formula & symmetry & theory & result \\
\hline
AgCrS2 & P63/mmc & DFT-r2SCAN & energy separation to the next valence band of the same spin 0.00 eV \\
CsGdSSe & P$\bar{6}$m2 & r²SCAN+rVV10 & energy separation to the next valence band of the same spin 0.00 eV \\
Sr4MnN4 & Pnma & DFT-r2SCAN & energy separation to the next valence band of the same spin 0.00 eV \\
Br$_6$FeRb$_2$Sn & Immm & r²SCAN+U+rVV10 & energy separation to the next valence band of the same spin 0.32 eV \\
RaMnOsO6 & C2 & r²SCAN+U & energy separation to the next valence band of the same spin 0.37 eV \\
Fe$_3$O$_{14}$P$_4$Sr & P2$_1$/c & r²SCAN+U & energy separation to the next valence band of the same spin 0.07 eV \\
C$_{16}$H$_{16}$Au$_2$Cl$_4$CuN$_{10}$ & C2/m & r²SCAN+rVV10 & energy separation to the next valence band of the same spin 0.02 eV \\
NaCoCl$_4$ & #2 & r²SCAN+U & energy separation to the next valence band of the same spin 0.00 eV \\
CrLiO$_6$Si$_2$ & C2/c & r²SCAN+U & energy separation to the next valence band of the same spin 0.04 eV \\
potassium lead neptunium selenide K₂PbNpSe₄ & P2/m & r²SCAN+rVV10 & energy separation to the next valence band of the same spin 0.23 eV \\
N$_5$NpSr$_5$ & C2 & DFT-r2SCAN & energy separation to the next valence band of the same spin 0.08 eV \\
Mn3GeCl8 & R-3m & r²SCAN+U+rVV10 & energy separation to the next valence band of the same spin 0.08 eV \\
AmBaCrO$_6$Sr & C2/c & r²SCAN+U & energy separation to the next valence band of the same spin 0.00 eV \\
CdF$_8$Li$_2$Np & I$\bar{4}$ & DFT-r2SCAN & energy separation to the next valence band of the same spin 0.00 eV; energy separation between the spin-up and spin-down valence-band maxima 2.72 eV \\
AlBNi$_2$O$_5$ & Pbam & r²SCAN+U & energy separation to the next valence band of the same spin 0.18 eV \\
(VO)$_2$(SeO$_3$)$_2$·5H$_2$O & C2/c & r²SCAN+U+rVV10 & energy separation to the next valence band of the same spin 0.01 eV \\